| Compound | System | Theory | Remark | Isotropic ¹⁹³Ir hyperfine coupling a [MHz] |
|---|---|---|---|---|
| 4H-silicon carbide | interstitial Ir atom, 4H polytype, charge 0, spin 1/2, about C1 symmetry, nucleus: Ir with 3 C at 1.93 to 2.15 Å and 5 Si at 2.14 to 2.60 Å, part of the defect, 1.93 Å from the atom with the most spin | PBEsol on HSE06 geometries | transition-metal guests' couplings missed their lab check; much of the isotropic part may be the PAW potential's error; the PAW potential made test molecules' isotropic parts too large; the orbital term is left out, and may be large; the isotropic part lacks core polarization | -25.5 |